{"formula": "SrBiVO5", "sg": "P-1, triclinic", "xc": "r²SCAN", "second-order elastic constant C45 [GPa]": 18.8, "second-order elastic constant C46 [GPa]": 4.5, "second-order elastic constant C56 [GPa]": 6.9}
{"formula": "C16H30N2O4", "sg": "C2, monoclinic", "xc": "r2SCAN+rVV10", "shear modulus of elasticity [GPa]": 5.5, "modulus of elasticity [GPa]": 14.0, "Poisson ratio": 0.28, "crystal density [g/cm3]": 1.23, "B [GPa]": 10.5, "AU": 2.2}